First-principles data

tetragonal ordered Rb<sub>2</sub>K<sub>0.5</sub>Na<sub>0.5</sub>AuO (space group P4/mmm), -3% biaxial strain in the (001) plane; PBEsol; ε<sub>zz</sub> (z normal to the (001) plane): 1.266 %
GeTiO4 (space group F-43m), -4.5% biaxial strain in the (001) plane, other dimensions held; revPBE; calculated lowest direct bandgap: 5.053 eV
trigonal ordered Ga<sub>0.5</sub>Al<sub>0.5</sub>As<sub>0.5</sub>Sb<sub>0.5</sub> (space group P3m1); MACE-MPA-0 (machine-learned potential); ΔH<sub>f</sub>: -0.27 eV per atom
gray antimony (Sb), -2% biaxial strain in the (0001) plane; PBE; ε<sub>zz</sub> (z normal to the (0001) plane): 2.725 %
WTa₂CN₂ (space group No. 6); optB88-vdW; DOS near E<sub>F</sub> (about ±0.2 eV): 0.144 states/eV per atom
SrMnBi2 (space group I-4m2), +2.25% uniaxial strain along [110]; MACE-MPA-0 (machine-learned potential); energy relative to the unstrained structure: 2.126 meV/atom; tension-positive uniaxial stress: 0.978 GPa
ordered AlSe<sub>0.5</sub>S<sub>0.5</sub>, free-standing 2D crystal, on the lattice of Ga2SeS; PBE+D3; CBM depth below vacuum: 3.93 eV
cubic ordered Al<sub>0.75</sub>Ga<sub>0.25</sub>Sb (space group P-43m), +2% biaxial strain in the (001) plane, other dimensions held; PBE; calculated lowest direct bandgap: 0.381 eV